Simulation summary

## MoO2Cl2 on Mo3Si(110) with Si termination and an I precoverage of 5.9 per nm², 1.35 nm² cell
rev-vdW-DF2 results
shortest bond from adsorbate Mo to surface Si: 2.99 Å
shortest bond from adsorbate Cl to surface Mo: 2.49 Å
shortest bond from adsorbate O to surface Si: 1.70 Å
longest Mo-Cl bond length within the adsorbate: 2.42 Å
Mo-O bond length within the adsorbate: 1.85 Å